Calculated properties

Compound, Symmetry, System, Functional, Mean outward NN displacement Δr around the defect [angstrom], Displacement d_max of the most displaced host atom [angstrom]
alpha-gallium sesquioxide, #167, "neutral gallium vacancy, 40-atom cell", GGA-PBEsol, 0.158, 0.255
Ti6HfN7, #2, "neutral titanium vacancy (site 2 of 3), 28-atom cell", GGA-PBE, 0.075, 0.138
Ga3As2Sb, #8, "neutral antisite antimony on the arsenic sublattice, 30-atom cell", GGA-PBE, 0.134, 0.141
ordered W0.5Mo0.5Se1.5Te0.5, #44, "neutral tungsten vacancy (next to 2 Se and 4 Te), 24-atom cell", PBE+D3(BJ), -0.105, 0.133
RhCuAl2, Pmm2, "neutral Rh vacancy (site 3 of 3), 24-atom cell", GGA-PBEsol, -0.101, 0.116
Bi3AlGa2, #156, "neutral antisite bismuth on the gallium sublattice (site 2 of 2), 24-atom cell", GGA-PBE, 0.278, 0.285
ordered Mg0.5Zn0.5O, #166, "neutral antisite zinc on the magnesium sublattice, under +2.4% of biaxial strain in the (0001) plane ({111} on the underlying cubic axes), 28-atom cell", GGA-PBEsol, 0.021, 0.021
CuCoMn2Sb2, #160, "neutral cobalt vacancy, 24-atom cell", GGA-PBE, -0.039, 0.141
Zn3SSe2, P3m1, "neutral Zn vacancy (next to 1 S and 3 Se), 24-atom cell", GGA-PBE, -0.074, 0.087
ordered ZrGe0.5Si0.5O4, #82, "neutral antisite germanium on the zirconium sublattice (site 2 of 2), 24-atom cell", GGA-PBE, -0.034, 0.106
rhombohedral Sb2Te3, R-3m, "neutral Sb-on-Te antisite (6-fold site), under +2% of biaxial strain in the (0001) plane, 35-atom cell", PBE+D3(BJ), -0.070, 0.072
ordered Hf0.6Zr0.4N, #12, "neutral antisite hafnium on the zirconium sublattice, 30-atom cell", GGA-PBE, -0.044, 0.049
NiCoSi4, #166, "neutral silicon vacancy (10-fold site), 24-atom cell", GGA-PBEsol, -0.003, 0.021
Ga6InAs2Sb5, #160, "neutral antisite arsenic on the antimony sublattice (site 2 of 5), 42-atom cell", r²SCAN, -0.137, 0.148
Ge2Si, #156, "neutral germanium vacancy (next to 1 Ge and 3 Si), 24-atom cell", GGA-PBE, -0.647, 2.569
In3GaAl2N6, P3m1, "neutral N vacancy (next to 1 Ga and 3 In), 36-atom cell", GGA-PBE, -0.061, 0.210